| Formula | Case | Theory | Remark | Ground-state Bader charge of Ru [e] | Final-state Bader charge of Ru, including the core-hole charge [e] |
|---|---|---|---|---|---|
| Ru(0001) surface with a 1/4 ML p(2×2) oxygen adlayer in hcp hollow sites | surface Ru atom (bonded to O and 9 Ru, and to 2 C and Co of the adsorbate; 1.0 Å below the adsorbate-free surface's top heavy atom) beside reacted dicobalt hexacarbonyl tert-butylacetylene (split into C12H9Co2O6 (on O and Ru) and H (on Ru)), at a coverage of 0.57/nm² | r2SCAN on r2SCAN+rVV10 geometries | other products may be lower | 0.37 | 0.04 |